Task: estimate the r²SCAN result for a Ba_Sc center in cubic scandia (at the 8a Wyckoff position with 6 O nearest neighbours, average distance 2.12 Å).
Answer: d_min(Ba–O), q = +1 2.46 Å, off-center displacement of Ba (charge state +1) 0.50 Å, d_min(Ba–O), q = 0 2.44 Å, off-center displacement of Ba (charge state 0) 0.49 Å, d_min(Ba–O), q = -1 2.45 Å and off-center displacement of Ba (charge state -1) 0.47 Å

Q: What does r²SCAN give for a Ba_Hf center in hafnia (P4_2/nmc, No. 137) (remark: this charge state isn't settled)?
A: The d_min(Ba–O), q = 0 is 2.51 Å, the off-center displacement of Ba (charge state 0) is 0.21 Å, the d_min(Ba–O), q = -2 is 2.49 Å, the off-center displacement of Ba (charge state -2) is 0.00 Å, the d_min(Ba–O), q = -4 is 2.46 Å and the off-center displacement of Ba (charge state -4) is 0.03 Å.

Q: What does DD-RSH-CAM give for a Ba_Al center in Y3Al5O12 garnet (24d site, 4-fold O coordination, mean distance 1.77 Å) (remark: this charge state isn't settled)?
A: The d_min(Ba–O), q = +3 is 2.33 Å, the off-center displacement of Ba (charge state +3) is 0.60 Å, the d_min(Ba–O), q = +1 is 2.35 Å, the off-center displacement of Ba (charge state +1) is 0.67 Å, the d_min(Ba–O), q = -1 is 2.30 Å and the off-center displacement of Ba (charge state -1) is 0.01 Å.